Within r2SCAN, V5Cr4Co (P4/mmm) is found to have a states at the Fermi level per eV per atom of its element (V 3d) of 0.89, a states at the Fermi level per eV per atom of its element (Cr 3d) of 0.53 and a states at the Fermi level per eV per atom of its element (Co 3d) of 0.36.